Calculated properties

compound  space group  theory  states at the Fermi level [per eV per atom]
Pd2LaBa  P21/m, monoclinic  r2SCAN  0.63